Calculated properties

When N on O's site in amorphous InGaZnO4 (cooled at 3 K/ps) (charge -1, as a nitride ion, with N bonded to Ga at 1.89 Å, Ga at 1.94 Å, Ga at 1.95 Å, Ga at 2.11 Å) is calculated with r²SCAN (remark: a learned potential made the glass), the ω_max of the defect (harmonic, host fixed) is 679 1/cm and the QTAIM charge of that N atom is -1.64 e.

When O interstitial in amorphous In-Ga-Zn-O (In:Ga:Zn = 1:1:2) (charge -2, as an oxide ion, with O bonded to Ga at 1.91 Å, Ga at 1.94 Å, Zn at 2.01 Å, Zn at 2.01 Å) is calculated with r²SCAN (remark: a learned potential made the glass), the ω_max of the defect (harmonic, host fixed) is 597 1/cm and the QTAIM charge of that O atom is -1.31 e.

We ran r²SCAN on Cl on O's site in amorphous In-Ga-Zn oxide (In:Ga:Zn = 1:3:2) (charge -1, as a chloride ion, with two electrons trapped near it, with Cl bonded to Zn at 2.39 Å, Ga at 2.64 Å) (remark: a learned potential made the glass; the ion has left its site, so it's more like an interstitial near a neutral vacancy) and found that its ω_max of the defect (harmonic, host fixed) is 209 1/cm and its QTAIM charge of that Cl atom is -0.69 e.

We ran r²SCAN on O interstitial in amorphous In-Ga-Zn-O (In:Ga:Zn = 3:1:1) (charge -2, as an oxide ion, with O bonded to Ga at 1.91 Å, Ga at 2.01 Å, In at 2.17 Å, In at 2.34 Å) (remark: a learned potential made the glass) and found that its ω_max of the defect (harmonic, host fixed) is 611 1/cm and its QTAIM charge of that O atom is -1.32 e.